Simulation summary

| Compound | Symmetry | Functional | n-type doping limit below the CBM [eV] | p-type doping limit above the VBM [eV] |
|---|---|---|---|---|
| orthorhombic VZn2N3 | No. 36 | the study of doping limits (r2SCAN, against HSE06's band edges) | -0.44 | 1.07 |
| Cu2InAlS4 | I-42m | the study of doping limits (r2SCAN, against HSE06's band edges) | 0.23 | -0.20 |